DFT results

r²SCAN run on LaRhN in #131 finished: plasma frequency = 3.98 eV, rms Fermi velocity ⟨v_F²⟩^(1/2) = 6.09 ×10⁵ m/s, ρ0λ product = 19.5 ×10⁻¹⁶ Ω m², minimum plasma frequency = 0.65 eV, largest principal plasma frequency = 4.85 eV, best-axis ρλ = 13.2 ×10⁻¹⁶ Ω m²
r2SCAN+rVV10 run on CH3ON5 in Cc finished: CBM effective mass = 4.80 m₀
r²SCAN run on Ca2Pt3Sn in R-3m finished: ΔHf = -0.97 eV/atom
r²SCAN run on Ti₃Ni₂Zn in #123 finished: volume scaling exponent of the magnetic moment = 1.20, bulk modulus B = 142 GPa
r²SCAN run on La₂Pt₂GeAs in #187 finished: ΔHf = -1.33 eV/atom
r²SCAN run on CrFe14Zn in Cmmm finished: magnetic moment = 2.09 μ_B/atom
r²SCAN run on Ag₅BiO₄ in #14 finished: Vzz(Bi) = -26.9 ×10²¹ V/m², electric field gradient asymmetry η at the bismuth nucleus = 0.35, magnitude of CQ(Bi) = 274 MHz, highest pure quadrupole resonance frequency of bismuth = 45.3 MHz
r²SCAN run on TaNb₂Mn in #139 finished: magnitude of CQ(Mn) = 26.3 MHz, highest pure quadrupole resonance frequency of manganese = 7.88 MHz
r2SCAN+rVV10 run on Rb3Pb2PuS6 in C2/m finished: modulus of the Pu atomic spin moment with SO coupling = 3.36 μB
r²SCAN run on La₂HfO₅ in #15 finished: magnitude of CQ(Hf) = 2240 MHz, highest pure quadrupole resonance frequency of hafnium = 465 MHz
r²SCAN run on Na₂TmWO₄(PO₄) in #73 finished: nearest-neighbour P–O distance = 1.53 angstrom, nearest-neighbour W–O distance = 1.77 angstrom, nearest-neighbour Tm–O distance = 2.22 angstrom, nearest-neighbour Na–O distance = 2.27 angstrom
r²SCAN run on NaSr₃IrO₆ in #167 finished: largest on-site spin moment (sphere-integrated) = 0.82 μB, relative energy of the lowest-lying non-altermagnetic spin structure (lowest altermagnet taken as zero) = -5.0 meV per magnetic atom
r2SCAN+rVV10 run on CaLaSb in #139 finished: average volume per atom = 31.8 Å³ per atom
r²SCAN run on CoNi4Rh2Ir in P2/m finished: nearest-neighbour Co–Ni distance = 2.52 angstrom, nearest-neighbour Ni–Ir distance = 2.55 angstrom, nearest-neighbour Ni–Rh distance = 2.58 angstrom, closest Rh–Rh contact distance = 2.58 angstrom
r²SCAN run on ZrMnAl in Amm2 finished: density of states at the Fermi level = 0.56 per eV per atom
r2SCAN+rVV10 run on Cs₂ZnCrS₄ in #70 finished: b-axis hole mass mh,b = 9.9 m₀, a-axis hole mass mh,a = 26 m₀, hole effective mass along [001] = 38 m₀